DFT results

PET-MAD-S 1.6+D3(BJ) (machine-learned potential) predicts that ZnCd3Cl6Br2 (space group P3m1) (remark: doubtful: the cell and its end members may not have kept one structure) has an enthalpy of mixing ΔH_mix from the P3m1 end members Cd2Cl3Br and Zn2Cl3Br of 11.41 meV/atom.

PET-MAD-S 1.6+D3(BJ) (machine-learned potential) gives trigonal Br2CdCl6Zn3 (space group P3m1, #156) (remark: doubtful: the cell and its end members may not have kept one structure) an enthalpy of mixing ΔH_mix from the P3m1 end members Cd2Cl3Br and Zn2Cl3Br of 11.4 meV/atom.